Computed values

When tetragonal RuCs₂F₂I₄ (space group #139) is calculated with DFT (r2SCAN), the largest atomic spin magnetic moment is 1.670 μ_B.
When Bi6Sb6O6AsS11 (space group Cmm2) is calculated with HSE06+D3(BJ) (remark: doubtful), the largest atomic spin magnetic moment is 0.026 μ_B.
When tetragonal GaFeCr₂N (space group #123) is calculated with HSE12s, the largest atomic spin magnetic moment is 3.209 μ_B.
When monoclinic CoSbO₄ (space group #15) is calculated with DFT (PBEsol), the largest atomic spin magnetic moment is 1.587 μ_B.
When an indium-for-germanium substitution (InGe) in tetragonal GeS₂ (germanium disulphide) (space group #137) (1-in-18 replacement) is calculated with TASK, the largest atomic spin magnetic moment is 0.062 μ_B.
When ZnFePO5 (space group P-1) is calculated with optB88-vdW, the largest atomic spin magnetic moment is 3.692 μ_B.
When a free-standing 2D crystal of rhombohedral CoO₈Cl₂ (space group #148) (2-layer slab) is calculated with mBEEF, the largest atomic spin magnetic moment is 2.700 μ_B.
We ran DFT (r2SCAN) on rhombohedral FeLaCa₂O₆ (space group #148) (remark: not the ground state) and found that its largest atomic spin magnetic moment is 2.564 μ_B.
We ran hybrid DFT (HSE06) on monoclinic V₂Sc₂As₃PO₁₆ (space group #8) and found that its largest atomic spin magnetic moment is 1.870 μ_B.
We ran PBEsol+SOC on a (11-20)-oriented surface of rhombohedral ZnGdPO (space group #166) (t_film = 3.9 Å) and found that its largest atomic spin magnetic moment is 6.724 μ_B and its largest magnitude of the atomic orbital moment μ_L is 0.029 μ_B.
When a (100)-oriented surface of tetragonal MnAuCs₂Br₆ (space group #139) (t_film = 15.4 Å) is calculated with r2SCAN+rVV10, the largest atomic spin magnetic moment is 3.976 μ_B.
We ran hybrid DFT (HSE06) on the (010) surface of FeBi2SnO6 (space group P21/c) (12.0 Å film) and found that its largest atomic spin magnetic moment is 3.541 μ_B.
We ran r2SCAN+rVV10 on rhombohedral CoMgO₃ (space group #148) and found that its largest atomic spin magnetic moment is 0.703 μ_B.
When the (010) surface of Mn3ReO6 (space group P21/c) (5.2 Å film) is calculated with DFT (r2SCAN) (remark: not the ground state; doubtful: the result may have an error that comes from the set-up or the analysis), the largest atomic spin magnetic moment is 4.104 μ_B.
When Pb substituting for Tl in KTlTe2 (space group I4/mcm) (1 in 8) is calculated with HISS, the largest atomic spin magnetic moment is 0.115 μ_B.
We ran hybrid DFT (HSE06) on delafossite CuSmO₂ and found that its largest atomic spin magnetic moment is 5.019 μ_B.
We ran WC on monoclinic Ta₂FeInO₈ (space group #8) and found that its largest atomic spin magnetic moment is 3.957 μ_B.
When the (010) surface of K2AuCoO4 (space group Amm2) (8.8 Å film) is calculated with hybrid DFT (HSE06), the largest atomic spin magnetic moment is 1.743 μ_B.
We ran WC on CsCrTe2 (space group C2/m) and found that its largest atomic spin magnetic moment is 2.950 μ_B.
We ran DFT (PBEsol) on a rhenium-for-titanium substitution (ReTi) in LiNbO3-type zinc metatitanate (space group #161) (1-in-8 replacement) (remark: doubtful: differences from other cells or methods may come from unequal k-meshes, smearings or other settings) and found that its largest atomic spin magnetic moment is 1.423 μ_B.
When a free-standing 2D crystal of monoclinic SnMn₂S₆ (space group #12) (2-layer slab) is calculated with v2-sregTM, the largest atomic spin magnetic moment is 2.961 μ_B.
When the (110) surface of NiO2F (space group C2221) (4.0 Å film) is calculated with hybrid DFT (HSE06), the largest atomic spin magnetic moment is 1.596 μ_B.
We ran HSEsol on a free-standing 2D crystal of orthorhombic CrSeI (space group #59) (2-layer slab) and found that its largest atomic spin magnetic moment is 3.139 μ_B.
We ran hybrid DFT (HSE06) on a (100)-oriented surface of orthorhombic TiRb₂F₅ (space group #71) (t_film = 10.0 Å) and found that its largest atomic spin magnetic moment is 0.781 μ_B.
We ran PBEsol+SOC on orthorhombic CuSiO₃ (copper(II) metasilicate) (space group #51) (remark: not the ground state) and found that its largest atomic spin magnetic moment is 0.635 μ_B and its largest magnitude of the atomic orbital moment μ_L is 0.078 μ_B.
When trigonal VSnInBr₆ (space group #149) is calculated with HLE17, the largest atomic spin magnetic moment is 2.554 μ_B.
When a zinc-for-indium substitution (ZnIn) in tetragonal MnCuIn₂S₄ (space group #121) (1-in-8 replacement) is calculated with r2SCAN+rVV10, the largest atomic spin magnetic moment is 4.232 μ_B.
We ran BEEF-vdW on tetragonal MnAgCuSiS₄ (space group #82) and found that its largest atomic spin magnetic moment is 4.280 μ_B.
We ran hybrid DFT (HSE06) on the neutral platinum vacancy (VPt) (next to 4 Cr and 8 Pt) in tetragonal Pt₆CrY (space group #123) (32 atoms per supercell) and found that its largest atomic spin magnetic moment is 3.462 μ_B.
We ran LDA+U on orthorhombic CrZnScO₄ (space group #74) and found that its largest atomic spin magnetic moment is 2.862 μ_B.
When trigonal FeSrO₆I (space group #149) is calculated with r2SCAN+rVV10 (remark: not the ground state), the largest atomic spin magnetic moment is 4.053 μ_B.
We ran rev-vdW-DF2 on a (001)-oriented surface of layered perovskite VSr₂O₄ (t_film = 6.3 Å) (remark: doubtful: differences from other cells or methods may come from unequal k-meshes, smearings or other settings) and found that its largest atomic spin magnetic moment is 0.641 μ_B.